HSE06-D3(BJ)//r2SCAN+rVV10 predicts that the reaction O-Sn(tBu)(NMe2)2* + NH3 → O-Sn(tBu)(NH2)(NMe2)* + HNMe2 (co-reactant's ligand exchange; following O-H* + Sn(tBu)(NMe2)3 → O-Sn(tBu)(NMe2)2* + HNMe2; the grafted Sn is bonded to one O of the surface) on (101)-oriented alpha-cristobalite SiO2 with a silanol number of 4.9 OH/nm2 (all single silanols) (periodic cell with a 1.63 nm² cross section) has a computed thin-slab band gap including surface states before the reaction of 4.94 eV, a highest occupied level of the slab relative to the vacuum level before the reaction of -6.05 eV, an E_LUMO − E_vac of the slab before reaction of -1.11 eV, a computed thin-slab E_g at the TS including surface states of 4.64 eV, a computed thin-slab E_g including surface states after reaction and desorption of any gaseous byproduct of 5.10 eV and a vacuum-referenced highest occupied level of the reacted slab once any volatile product has desorbed of -6.42 eV.

TASK on r2SCAN geometries predicts that Sc-substituted GaAs (F-43m, Ga-site dopant fraction 6.25%, dopant concentration 1.4×10²¹ cm⁻³) (without spin-orbit coupling, periodic arrangement of neutral dopant atoms, undoped bulk r2SCAN cell dimensions) (remark: not checked against measurements) has a centroid of the Sc d resonance in the conduction band with respect to the VBM of 3.02 eV, a lower edge of the Sc d level in the conduction band relative to the VBM of 2.07 eV, a highest energy of the Sc d manifold in the CB relative to the VB edge of 4.60 eV, an electron occupancy of the resonant Sc d level in the CB of 0.0 % and a projection of the conduction-band Sc d level onto the Sc atom of 48 %.

r2SCAN+rVV10 gives the reaction Al(NMe2)2* + F* + Ga(NMe2)3(g) → Al(NMe2)3* + GaF(NMe2)2(g) at a top Al atom (originally bonded to 5 F) on α-AlF3 (11-20) (lateral cell area of 1.39 nm²) (remark: not checked against measurements; a state may be metastable) a reaction energy of the ligand's uptake of 1.56 eV.

DD-RSH-CAM gives substitutional manganese on the boron site (Mn_B) in zinc-blende AsB (remark: this method missed its lab check on levels) a ZPL of the conduction-band-to-defect transition (initial charge state 0) of 1.13 eV, a reorganisation energy λ for electron capture by a centre of charge 0 of 0.12 eV, an average phonon energy for electron capture in charge state 0 of 69 meV, a Huang–Rhys factor S (lower bound, electron capture, q = 0) of 1.7, a classical barrier for electron capture by multiphonon emission at a center of charge 0 of 2.18 eV and a PL peak position for radiative electron capture by the 0 charge state of 1.02 eV.

HSE06 on r2SCAN geometries predicts that a Ga atom (bonded to 4 O; 3.90 Å from the defect) at an O vacancy with one H 2.7 Å away (charge -1; as H on metal; the missing O was bonded to 1 In and 2 Zn; the metals nearest to the vacant site are Zn at 1.2 Å, Zn at 1.8 Å, In at 2.3 Å, Ga at 2.9 Å and Ga at 2.9 Å) in amorphous InGaZnO4 (a-InGaZnO4) (remark: such values missed their lab check; a learned potential made the glass; metals trap two of the electrons, and in HSE06 such forms are almost never as stable as charge +1) has a ⁷¹Ga NMR quadrupolar coupling parameter C_Q of 11.9 MHz.

BEEF-vdW on rev-vdW-DF2 geometries gives an ordered monolayer of the phosphonic acid C11H23O3P (R-PO(OH)2 → RPO3H* + H*, R = undec-10-enyl, H* on a surface anion) on bare rutile TiO2(110) (remark: not checked against measurements; sensitive to the slab's thickness; a small difference, which magnifies errors; at one density or more, not every molecule is bonded to the surface; at one density or more, protons moved, so the layer isn't quite the equation's product) an energy change per molecule added on taking the packing density from 3.49 to 5.23 per nm² (negative if energy is released) of -0.8 eV.

DFT (r2SCAN) gives an isolated 1.1 nm thick (100) slab of NTa (No. 225) (5-atomic-layer-thick film) a relaxed d_1,2 (top layer = 1) of 2.225 angstrom, a relaxed d_2,3 (top layer = 1) of 2.221 angstrom and a relaxed d_3,4 (top layer = 1) of 2.190 angstrom.

DD-r2SCAN predicts that a vacancy of O next to a vacancy of O in monoclinic HfO2 (P21/c) (on the O site with 4 Hf neighbours at a mean 2.20 Å and the O site with 4 Hf neighbours at a mean 2.20 Å, net spin 1 μB at charge -1 and 0 μB at charge -2) (remark: the spin is unsure; a lower electronic state was found) has a (−/2−) thermodynamic transition level above the valence band edge of 5.87 eV and a (−/2−) thermodynamic transition level below the conduction band edge of 0.71 eV.

HSE06-D3(BJ)//r2SCAN+rVV10 with a ωB97M-V cluster correction gives the etch step (*Si)SiF3 + H2O(g) → *SiH + SiF3(OH)(g) (H2O breaking the last Si-Si back bond; once the site has reacted with 2 F2) on F-covered Si(110) with one adatom bound to each topmost Si (periodic slab with a lateral area of 1.25 nm²) (remark: r2SCAN+rVV10 missed its lab check on barriers) a barrier height ΔE‡ above the adsorbed pre-reaction complex of 0.89 eV and a ΔE‡ measured from the separated reactants of 0.66 eV.

binary-encounter-Bethe (BEB) theory on G0W0 levels//ωB97X-D3(BJ) predicts that gaseous RuI3 (name: ruthenium triiodide) (remark: not checked against measurements) has a Maxwellian EII rate coefficient at kT_e = 2 eV of 1.3e-15 m³/s, a Maxwellian EII rate coefficient at kT_e = 3 eV of 8.9e-15 m³/s, a Maxwellian EII rate coefficient at kT_e = 5 eV of 4.8e-14 m³/s and a Maxwellian EII rate coefficient at kT_e = 10 eV of 2e-13 m³/s.

r2SCAN+rVV10 gives layered hexagonal (held flat) AlN with Mg on 18.8% of the cation sites and compensating vacancies on 6.25% of the N sites (stress-free, one quasi-random Al39Mg9N45 cell) a mean q_B(Al) of 2.51 e, a mean q_B(Mg) of 1.69 e and a mean q_B(N) of -2.51 e.

LAK on r2SCAN geometries gives an In atom (bonded to 6 O at 2.12 to 2.30 Å) in amorphous indium gallium zinc oxide with an atomic ratio of In:Ga:Zn = 3:1:1 (quenched structure 8, no defects) (remark: such values missed their lab check, which had only other elements; a learned potential made the glass) a quadrupole coupling constant C_Q of ¹¹⁵In of 219 MHz.

HSE06-D3(BJ) on r2SCAN+rVV10 geometries gives one O atom on free-standing monolayer h-BN with a four-atom hole (one N and its three neighbours) whose 6 rim atoms are replaced by O (landing-site geometry) (remark: bonds of the sheet break open) a computed Γ-point band gap (68-atom sheet supercell) of 5.84 eV.

DFT-PBEsol predicts that m-Hf0.5Zr0.5O2 (space group P21/c) with substitutional Sc at 6.25% of cation sites and Cl at 3.12% of anion sites (zero pressure, one Hf15Zr15Sc2O62Cl2 SQS) (remark: not checked against measurements) has an average high-frequency dielectric constant ε_∞ of 5.21.

rev-vdW-DF2 predicts that CHCHN adspecies on the Al termination of Ni2Al3(10-11) (remark: this method missed its lab check) has a ΔE_f (vs. CH4(g), NH3(g), H2(g)) of 1.43 eV.

hybrid DFT (HSE06) predicts that substitutional antimony on the nitrogen site (Sb_N) in AlN (charge +1, spin 1/2, about C3v symmetry, nucleus: N with 4 Al at 1.87 to 1.90 Å, 3.07 Å from the atom with the most spin, mean of 3 alike) has a p-orbital spin population in the atom's PAW sphere of 0.051 electrons.

DD-PBE0 on r2SCAN geometries predicts that an extra Ag atom in amorphous Si3N4 (charge -1, Fermi level at mid-gap, mean over cells' lowest sites) (remark: not checked against measurements; a learned potential made the glass; the guest binds to a flaw of the glass in some cells) has a solution energy relative to an isolated Ag atom of -0.24 eV.

harmonic transition-state theory on rev-vdW-DF2 gives the reaction SiCl4* → SiCl3* + Cl* on Si-terminated tetragonal WSi2(112) precovered with 4.8 CH3 per nm² (1.24 nm² cell) (remark: this method missed its lab check on clean surfaces' barriers; only an estimate, as no saddle converged; may be too fast, as any rise to the separated fragments isn't counted) a log10 k_f(200 °C) in s⁻¹ of -4.5, a log10 k_f(300 °C) in s⁻¹ of -1.4, a log10 k_f(400 °C) in s⁻¹ of 0.7 and a log10 of the unblocked reaction probability per gas-surface encounter at 300 °C (no blocking by the layer) of -15.4.

HSE06 ΔSCF on r2SCAN+rVV10 geometries predicts that a surface In atom (bonded to 3 P, and to N of the adsorbate; 0.3 Å below the adsorbate-free surface's top heavy atom) beside intact adsorbed SiMe3(NHSiMe3) on bare, unpassivated (110) InP (at a coverage of 0.68/nm²) (remark: its lab check passed, but had no case like this) has an E_B(In 3d5/2) − E_B(substrate In 3d5/2) of 0.16 eV.

DFT (r2SCAN) predicts that As substituting for Si at the metastable form of the coincidence interface of Si-terminated NiSi2(111) with N-terminated TiN(111) (one solute atom per 0.88 nm², matched at 7:12 surface cells, rotated by 10.9°, TiN strained by -2.8% and -2.8%) (remark: not checked against measurements; an idealized interface, with no sites tried inside the TiN; the clean interface may be only metastable) has a ΔE_seg for the lowest-energy segregation site, bulk NiSi2 substitutional reference (negative = attractive) of -0.44 eV.

ωB97M-V//ωB97X-D3(BJ) (ωB97X-V for some structures) gives the formation of RuH(C6H6)F from Ru(C6H6) and HF by gas-phase oxidative addition (remark: this method missed its lab check on activation energies) an enthalpy of activation at 298 K (triplet pathway, from separated reactants) of 34.7 kJ mol⁻¹.

r2SCAN on HSE06 geometries predicts that Ca on Ga's site next to Ca on Ga's site in wurtzite GaN (P63mc) (charge -1, spin 1/2, about Cs symmetry, nucleus: Ca with 4 N at 2.20 to 2.24 Å, part of the defect, 2.24 Å from the atom with the most spin) has a ⁴³Ca nuclear quadrupole coupling constant of -2.92 MHz and a Voronoi atomic spin population ρ of 0.036 electrons.

r2SCAN+rVV10 on r2SCAN geometries gives cleavage along a (0001) plane doped with Ta at Ru sites in Ru (No. 194) (3.95 Ta atoms/nm² (1 per 4 primitive surface cells), charge-neutral supercell, cleaved between atomic layers 2.13 Å apart) (remark: the same calculation in r2SCAN missed its lab check) a change in relaxed work of separation per Ta atom (bulk-to-surface segregation energy, negative if embrittling) of -0.06 eV and a relaxed (W_sep − W_sep,pure)/W_sep,pure of -0.6 %.

r2SCAN+rVV10 gives the reaction S-S + HCl → S-Cl + H-S of one molecule with one S-S bond in non-crystalline GeS2 (at one 2.06 Å bond picked for a low product, with the attacked S bonded to 1 S and 1 Ge, and the leaving S to 1 S and 1 Ge at an angle of 114° to the bond, before the molecule comes) (remark: a learned potential made the glass) a Bader atomic charge Q of the attacked sulfur centre of -0.30 e and a Bader charge on the leaving S atom of -0.30 e.

r2SCAN+rVV10 predicts that the reaction AsH2* + H* → AsH* + H2(g) (elimination from an adsorbed fragment; the group's H leaves with the other site's H) at two bonded surface atoms (Ge-AsH2 and Ge-H) on otherwise hydrogen-terminated Ge(110) surface (1.36 nm² slab cell) (remark: the path's product lies well above the lowest) has a ΔZPE of reaction (to separated products) of -0.16 eV.

LC-ωPBE-D3(BJ)/SMD//B3LYP-D4 predicts that Si–H bond scission by F⁻(aq) in the silicon model cluster SiH(SiH3)2–H (no extra explicit H2O, [etchant] = 1 M, associative mechanism) (remark: this method missed its lab check; with so few waters the separated reactants lie too high, so the etchant seems too reactive) has a Gibbs free energy of the intermediate (adduct) relative to the separated reactants at 25 °C of -11.9 kJ mol⁻¹ and a ΔG(separated reactants → product complex) at 25 °C of 75.8 kJ mol⁻¹.

transition-state theory on PBEsol with r2SCAN+rVV10's prefactor predicts that a single Au adatom at an A step (with a square microfacet) of Re(0001) (remark: the same calculation in r2SCAN+rVV10 missed its lab check on barriers) has a per-path rate constant for adatom hopping on the terrace at 25 °C of 4.4e+08 s⁻¹, a per-path rate constant for adatom hopping on the terrace at 100 °C of 2.2e+09 s⁻¹, a per-path rate constant for adatom hopping on the terrace at 250 °C of 1.4e+10 s⁻¹ and a per-path rate constant for adatom hopping on the terrace at 400 °C of 3.8e+10 s⁻¹.

harmonic transition-state theory on RPBE//rev-vdW-DF2 predicts that the conversion of surface-bound N2O to surface-bound N2 and one O adatom on Ir(111) with acac preadsorbed at an areal density of 3.1 nm⁻² (1.61 nm² cell, acac: acetylacetonate) (remark: the layer rearranges into a lower form than its reference; the layer has a lower arrangement that the search missed; the search may have missed a lower arrangement of the layer) has a log10(k_rev/s⁻¹) at 300 °C, per site at unit coverages of -0.7.

DFT (r2SCAN) gives an O vacancy defect near the interface of an amorphous SiO2 film with a β-Ga2O3(-201) substrate (3.1 Å into the amorphous SiO2 from interface 2, at a site bonded to 2 Si, Fermi level at the VBM of β-Ga2O3, against O2 molecules) (remark: one site in one model; not converged with the cell's size; not checked against measurements) a defect formation energy in charge state +1 of 4.40 eV.

r2SCAN+rVV10 gives Cr-substituted wurtzite GaN (8.33% cation-site substitution) (σ = 0, monodomain, single SQS configuration, Ga44Cr4N48) (remark: the gap is narrow, which makes responses unsure) a clamped-ion contribution to the piezoelectric constant e33 of -0.88 C/m2, an e33 − e33^(0), with e33^(0) the clamped-ion term of 1.72 C/m2 and a clamped-ion component C33 of the elastic tensor of 450 GPa.

DFT (r2SCAN) gives substitutional rhodium on the magnesium site (Rh_Mg) in MgO (charge state +1) (remark: such values missed their lab check) an initial-state contribution to the O 1s XPS binding-energy shift from the pristine crystal, averaged over 6 atoms 2.1 Å from the defect centre of 1.27 eV.

LAK on r2SCAN geometries gives an In atom (bonded to 6 O; 3.82 Å from the defect) at an O vacancy holding one H (charge -1; as H on metal; the missing O was bonded to 3 In; nearest metals In at 1.9 Å, In at 2.0 Å, In at 2.7 Å, Zn at 3.0 Å and Zn at 3.1 Å) in amorphous In-Zn oxide (In:Zn = 2:1) (remark: such values missed their lab check, which had only other elements; a learned potential made the glass; it may ionize in a larger cell; metals trap two of the electrons, and in HSE06 such forms are almost never as stable as charge +1) a quadrupole coupling constant C_Q of ¹¹⁵In of -93 MHz.